{"compound": "VN", "space_group": "P-6m2", "system": "interstitial Zn", "method": "PBEsol on r²SCAN geometries", "remark": "not checked against measurements; a structure wasn't relaxed in its final electronic state", "solution energy of Zn relative to bulk Zn [eV]": 9.85}
{"compound": "the aqueous cleavage of the Ge-O bond of Ge(GeH3)(OH)2-OGeH3 (a cluster model of germanium's native oxide) by HCl", "system": "3 further explicit waters, etchant at 1 mol/L, its parts already together, associative path", "method": "ωB97M-V/SMD//B3LYP-D4", "remark": "this method missed its lab check", "in vacuo electronic energy contribution to the free energy of activation at 25 °C [kJ/mol]": -83.0, "implicit-solvent correction to the activation free energy at 25 °C [kJ/mol]": 46.6, "zero-point energy contribution to the Gibbs free energy of activation at 25 °C [kJ/mol]": 0.6, "ΔH‡_thermal (25 °C, excl. ZPE) [kJ/mol]": 1.3, "entropic contribution (−TΔS‡) to the Gibbs free energy of activation at 25 °C [kJ/mol]": 52.0}
{"compound": "O interstitial near the Al2SiO5/GaN(0001) interface", "system": "5.4 Å into the GaN from interface 2, the N face, (000-1), of GaN against Al2SiO5, bonded to 4 Ga at charge +2, bonded to 3 Ga at charge -2", "method": "HSE06", "remark": "one site in one model; a metastable level; this method missed its lab check; includes rebonding", "vertical transition level relative to the valence band maximum of GaN, q = -1 → -2 [eV]": 3.91, "relaxation energy after the vertical transition from charge -1 to -2 [eV]": 1.77, "vertical transition level relative to the valence band maximum of GaN, q = -2 → -1 [eV]": 0.99, "relaxation energy after the vertical transition from charge -2 to -1 [eV]": 1.15, "1D configuration coordinate offset ΔQ, charge states -1/-2 [amu^½ Å]": 6.2}
{"compound": "isolated slab with 8 metal-atom layers built from bulk ferroelectric Pca21 Hf0.5Zr0.5O2 in the (011) orientation", "system": "[001] polar axis, layer-by-layer Hf/Zr ordering, biaxial strain ε = -1.5%, adsorbate-free", "method": "PBEsol on r²SCAN+rVV10 geometries", "remark": "not checked against measurements; it may have no barrier to the lower form; only metastable", "electron potential energy in vacuum outside the positive polar surface minus that outside the negative one [eV]": -1.86}
{"compound": "Ni3Si", "space_group": "Pm-3m", "system": "Ar at a vacancy trap on the Si sublattice", "method": "PBEsol on rescaled r²SCAN geometries", "remark": "not checked against measurements; the lowest interstitial has a host atom off its site, which may take a high barrier to reach; in the undisturbed crystal it would dissolve less, bind to vacancies more strongly and perhaps move faster; the small cell strains the interstitial, raising its energy", "log10 of the vacancy concentration per host atom required to trap 50% of the Ar at 100 °C": -90.2, "log10 of the vacancy concentration per host atom required to trap 50% of the Ar at 400 °C": -49.5, "log10 of the vacancy concentration per host atom required to trap 50% of the Ar at 800 °C": -30.6}
{"compound": "MgO", "system": "Pd_Mg, charge +1, spin 1/2, about D4h symmetry, nucleus: Pd with 6 O at 2.05 to 2.21 Å, part of the defect and with the most spin", "method": "r²SCAN on HSE06 geometries", "Voronoi atomic spin population ρ [electrons]": 0.605}
{"compound": "4H-SiC", "system": "N_i-Cl_C, 4H polytype, charge -1, spin 1/2, on the hexagonal site of C, about Cs symmetry, nucleus: C with 4 Si at 1.88 to 1.89 Å, 3.54 Å from the atom with the most spin, mean of 2 alike", "method": "r²SCAN on HSE06 geometries", "remark": "in a test radical the isotropic part was over 25% off the all-electron value", "isotropic ¹³C hyperfine coupling constant [MHz]": 23.5, "anisotropic ¹³C HFC A_aniso (A∥ = A_iso + 2A_aniso) [MHz]": 0.23}
{"compound": "TiAl3", "space_group": "I4/mmm", "system": "D0₂₂, (010)[100] shear, other stress components relaxed", "method": "r²SCAN", "remark": "this method missed its lab check", "theoretical strength in shear τth (first local maximum of the Cauchy stress) [GPa]": 21.7, "theoretical strength as a fraction of the shear modulus (τth/μ)": 0.155}
{"compound": "amorphous indium gallium zinc oxide with an atomic ratio of In:Ga:Zn = 1:2:1", "system": "O atom (bonded to 1 In, 1 Ga and 1 Zn; 3.29 Å from the defect) at interstitial H (charge +1; as a hydroxyl; nearest metals Ga at 2.3 Å, In at 2.6 Å, Ga at 2.8 Å, Ga at 2.8 Å and Ga at 2.9 Å)", "method": "r²SCAN", "remark": "such values missed their lab check; a learned potential made the glass", "¹⁷O quadrupolar coupling constant C_Q [MHz]": 5.23, "asymmetry parameter η of the electric field gradient tensor": 0.73}
{"compound": "amorphous indium gallium zinc oxide with an atomic ratio of In:Ga:Zn = 2:1:2", "system": "O atom (bonded to 3 In; 3.34 Å from the defect) at an O vacancy (charge +2; the missing O was bonded to 2 In and 1 Ga; nearest metals Ga at 2.0 Å, In at 2.2 Å, In at 2.5 Å, Ga at 3.3 Å and Zn at 3.6 Å)", "method": "r²SCAN", "remark": "such values missed their lab check; a learned potential made the glass; includes a lasting rearrangement of the glass", "¹⁷O quadrupolar coupling constant C_Q [MHz]": 5.14, "asymmetry parameter η of the electric field gradient tensor": 0.45}
{"compound": "gaseous Ru(C6H6)(C4H6)", "system": "name: (benzene)(butadiene)ruthenium", "method": "binary-encounter-Bethe (BEB) theory on G0W0 levels//ωB97X-D3(BJ)", "remark": "not checked against measurements", "ionization rate constant Kiz for Maxwellian electrons at Te = 2 eV [m³/s]": 2.5e-15, "ionization rate constant Kiz for Maxwellian electrons at Te = 3 eV [m³/s]": 1.3e-14, "ionization rate constant Kiz for Maxwellian electrons at Te = 5 eV [m³/s]": 6.4e-14, "ionization rate constant Kiz for Maxwellian electrons at Te = 10 eV [m³/s]": 2.7e-13}
{"compound": "tetragonal SrTiO3", "space_group": "I4/mcm", "system": "Al on Ti's site next to Mg on Ti's site, charge -1", "method": "r²SCAN", "remark": "such values missed their lab check", "O 1s BE shift vs. defect-free bulk in the initial-state approximation (single atom 2.8 Å from the defect centre, 2nd highest in value of 3 environments at this distance) [eV]": -0.30, "oxygen 1s initial-state core-level shift (CLS) in binding energy with respect to the pristine crystal, for the one atom with the highest value among 3 inequivalent types 2.8 Å from the center of the defect [eV]": -0.17, "O 1s EB(defective) − EB(pristine) in the initial-state picture for an atom 3.0 Å from the defect centre [eV]": -0.34, "O 1s EB(defective) − EB(pristine) in the initial-state picture for an atom 3.9 Å from the defect centre [eV]": -0.18, "O 1s EB(defective) − EB(pristine) in the initial-state picture for an atom 4.1 Å from the defect centre [eV]": -0.20}
{"compound": "amorphous In-Ga oxide (In:Ga = 1:1)", "system": "Ga atom (bonded to 6 O at 1.93 to 2.16 Å), defect-free, quenched sample 5", "method": "r²SCAN", "remark": "such values missed their lab check; a learned potential made the glass", "nuclear quadrupole coupling constant C_Q of ⁷¹Ga [MHz]": 13.1, "asymmetry parameter η of the electric field gradient tensor": 0.53}
{"compound": "polar Pca2₁ ZrO2 containing Ga on 12.5% of cation sites together with compensating O-site vacancies on 3.12% of O sites", "system": "polar-phase (001) in-plane lattice, ε∥ = -2%, this phase in its lowest-energy epitaxial orientation, single quasirandom Zr28Ga4O62 supercell", "method": "r²SCAN+rVV10", "average QTAIM atomic charge of Ga [e]": 2.00, "average QTAIM atomic charge of Zr [e]": 2.68, "average QTAIM atomic charge of O [e]": -1.34}
{"compound": "Al3Sc", "space_group": "Pm-3m", "system": "random substitution of aluminum by silver, Al-site fraction 16%, overall site fraction 12.0/100", "method": "LDA on PBEsol geometries", "density of states at the Fermi level [states/(eV atom)]": 0.36}
{"compound": "amorphous InGaZnO4 of low density (5.53 g/cm³)", "system": "O atom (neighbours Ga at 1.83 Å (which has 4 O), Ga at 1.83 Å (2 O), Zn at 2.00 Å (4 O); 2.89 Å from the defect) at an O vacancy holding one H (charge 0; as H on metal; the missing O was bonded to 1 Ga and 2 Zn; nearest metals Zn at 1.6 Å, Zn at 1.8 Å, Ga at 2.2 Å, Zn at 3.3 Å and Ga at 3.3 Å)", "method": "LAK on r²SCAN geometries", "remark": "not checked against measurements; a learned potential made the glass; this form is never the stable one in HSE06", "¹⁷O isotropic hfcc [MHz]": -46.4, "smallest-magnitude principal value of the ¹⁷O hyperfine tensor [MHz]": -31.8, "¹⁷O hyperfine principal value (intermediate in magnitude) [MHz]": -32.2, "largest-magnitude ¹⁷O A-tensor principal component [MHz]": -75.1}
{"compound": "gaseous Mo(MeCp)(CO)2(NO)", "system": "name: dicarbonyl(methylcyclopentadienyl)(nitrosyl)molybdenum", "method": "binary-encounter-Bethe (BEB) theory on G0W0 levels//ωB97X-D3(BJ)", "remark": "not checked against measurements", "total cross section for ionization by electron impact at 8 eV [Å²]": 0.0593, "total cross section for ionization by electron impact at 10 eV [Å²]": 1.06, "total cross section for ionization by electron impact at 12 eV [Å²]": 2.56, "total cross section for ionization by electron impact at 15 eV [Å²]": 4.96, "total cross section for ionization by electron impact at 20 eV [Å²]": 10.9, "total cross section for ionization by electron impact at 30 eV [Å²]": 19.9}
{"compound": "Ni2Al3", "space_group": "P-3m1", "system": "Zn migration by the vacancy mechanism, on Al's site, paired with a vacancy of Al", "method": "RPBE on r²SCAN geometries", "remark": "the same calculation in r2SCAN missed its lab check; an upper bound", "activation energy for diffusion with a frozen-in vacancy concentration [eV]": 0.67}
{"compound": "zinc-blende Si0.5Ge0.5", "system": "O_i-F_i, an ordered alloy, charge 0, spin 1/2, about Cs symmetry, nucleus: Si with 4 Ge at 2.39 to 2.40 Å, 5.95 Å from the atom with the most spin", "method": "PBEsol on HSE06 geometries", "remark": "this charge is never the stable one; sensitive to the k-mesh", "Voronoi atomic spin population ρ [electrons]": 0.017}
{"compound": "gaseous SePh2", "system": "name: diphenylselenium", "method": "ωB97X-D3(BJ)", "centre-to-ligand Se–C distance [Å]": 1.909, "angle C-Se-C [degrees]": 99}
{"compound": "a single Mo adatom on Pt(111) under 3% of biaxial compression", "method": "GGA-PBEsol", "remark": "the same calculation in r2SCAN+rVV10 missed its lab check on metal adatoms; functionals disagree on its spin", "atomic adsorption energy with respect to the isolated atom (negative means binding) [eV]": -4.946}
{"compound": "amorphous indium gallium zinc oxide with an atomic ratio of In:Ga:Zn = 1:3:2", "system": "Zn atom (bonded to 4 O; 2.14 Å from the defect) at an O vacancy (charge +2; the missing O was bonded to 1 In, 1 Ga and 2 Zn; nearest metals Ga at 2.0 Å, Zn at 2.1 Å, Zn at 2.5 Å, In at 2.7 Å and Ga at 3.5 Å)", "method": "HSE06 on r²SCAN geometries", "remark": "such values missed their lab check; a learned potential made the glass; includes a lasting rearrangement of the glass", "zinc-67 quadrupolar coupling C_Q [MHz]": 30.0}
{"compound": "Aurivillius-phase SrBi2Ta2O9", "space_group": "Cmc21", "system": "N_i", "method": "r²SCAN", "remark": "a lower state may be missing; the spin is unsure", "unpaired-spin count for q = +5": 0.0, "unpaired-spin count for q = +3": 0.0, "unpaired-spin count for q = 0": 1, "unpaired-spin count for q = -1": 0.0, "unpaired-spin count for q = -3": 0.0, "local magnetic moment on the N atom in charge state 0, within its PAW sphere [μ_B]": 0.38}
{"compound": "monoclinic (P21/c) Hf0.25Zr0.75O2 with Ti on 3.12% of the cation sites", "system": "stress-free, one quasi-random Zr24Hf7TiO64 cell", "method": "HSE06 on r²SCAN+rVV10 geometries", "remark": "not checked against measurements", "total energy relative to the ferroelectric orthorhombic phase (Pca21) [meV per formula unit]": -64.6}
{"compound": "bare Ta(110) slab", "system": "surface Ta atom (bonded to 2 H and 10 Ta; level with the adsorbate-free surface's top heavy atom; one of 3 alike) beside reacted trisilylamine (split into H3NSi3 (on Ta) and 6 × H (on Ta)), coverage = 0.81/nm2", "method": "r²SCAN+rVV10", "remark": "other products may be lower", "shortest Ta-H bond distance [Å]": 2.01, "max. Ta-H bond distance [Å]": 2.03, "Ta-Ta bond length (min) [Å]": 2.81, "longest Ta-Ta bond distance [Å]": 3.31}
{"compound": "polar Pca2₁ HfO2 containing Lu on 6.25% of cation sites together with compensating O-site vacancies on 1.56% of O sites", "system": "(111) thin film, in-plane biaxial strain +2%, one Hf30Lu2O63 quasirandom supercell, homogeneous ferroelectric switching along the polar/spacer layer-exchange path", "method": "r²SCAN+rVV10", "mean anion travel with respect to the cation sublattice [Å]": 0.487, "average dynamical charge per anion along the switching path [e]": -1.93}
{"compound": "WN", "space_group": "Pm-3m", "system": "V on W's site, rich limits set by the pure elements or spontaneous vacancies, ignoring other compounds", "method": "PBEsol on r²SCAN geometries", "remark": "not checked against measurements", "heat of solution of bulk vanadium at the W-rich limit [eV]": -0.61, "heat of solution of bulk vanadium at the N-rich limit [eV]": -1.70}
{"compound": "a single Hf adatom at a B step (with a triangular microfacet) of Rh(111)", "method": "transition-state theory on PBEsol", "remark": "the same calculation in r2SCAN+rVV10 missed its lab check on barriers", "hopping rate per path along the step edge, at its foot, at 25 °C [s⁻¹]": 120000, "hopping rate per path along the step edge, at its foot, at 100 °C [s⁻¹]": 3.1e+06, "hopping rate per path along the step edge, at its foot, at 250 °C [s⁻¹]": 1.2e+08, "hopping rate per path along the step edge, at its foot, at 400 °C [s⁻¹]": 9.5e+08}
{"compound": "reconstructed bare monoclinic HfO2(001) with O then replaced by S at 2.8 per nm²", "system": "recoil ejection of HfS from the surface, outward-normal kick to the whole HfS group incl. shared ligands, 4 Hf-O, 1 Hf-S and 1 S-Hf bonds to the surface, Hf 1.16 Å below the highest atom, 1.06 nm² cell, 0 K", "method": "PBEsol on r²SCAN geometries", "remark": "not checked against measurements", "frozen-fragment dissociation energy for loss of neutral HfS [eV]": 19.01}
{"compound": "glassy GeS2", "system": "one HCl molecule, at the bottleneck of one simulation cell, centered 2.37 Å from the nearest atom of the unperturbed glass, shortest guest–host contact H···S 2.01 Å", "method": "r²SCAN+rVV10", "remark": "a learned potential made the glass; for the intact gas, which may also react with the glass", "site-to-site jump distance across the barrier [Å]": 4.3, "maximum displacement of any glass atom between the initial and final states of the hop [Å]": 0.5, "ETS − E(shallower site) for that single hop at coarser settings [eV]": 0.40, "ETS − E(deeper site) for that single hop at coarser settings [eV]": 0.63}
{"compound": "GaN", "system": "P_N-Fe_Ga, S = 5/2 center, net charge 0, symmetry ~C3v", "method": "r²SCAN on HSE06 geometries", "total spin-up minus spin-down population of the Fe atoms [electrons]": 3.86, "total spin-up minus spin-down population of the Ga atoms [electrons]": 0.17, "total spin-up minus spin-down population of the N atoms [electrons]": 0.77, "total spin-up minus spin-down population of the P atoms [electrons]": 0.20}
{"compound": "SiO2(101) (α-cristobalite, 4.9 single silanols/nm²)", "system": "band of the Si-O stretch of OH bonded to Si and Zn (one mode per cell) at the reacting site before the step Zn-O-H* + Hf(NMe2)4 → Zn-O-Hf(NMe2)3* + HNMe2 (earlier: ZnMe2 binds at O-H and loses Me as CH4, then H2O replaces the grafted group's Me with OH, releasing CH4), 1.6 nm² surface cell", "method": "GGA-PBEsol", "remark": "such values missed their lab check in r2SCAN+rVV10", "harmonic normal-mode frequency [cm⁻¹]": 841}